{"compound": "MnVBaP2", "space_group": "No. 119", "system": "biaxially strained by -2.25% in the (001) plane", "method": "DFT-LDA", "density of states within about 0.2 eV of the Fermi level [states/eV per atom]": 0.600, "spin polarisation near the Fermi level [%]": -11.56, "largest spin moment on one atom [μB]": 0.956}
{"compound": "Cu2Fe3Pt3", "space_group": "No. 65", "method": "PET-OMat-S (machine-learned potential)", "remark": "without LO-TO splitting", "top optical phonon [cm-1]": 232}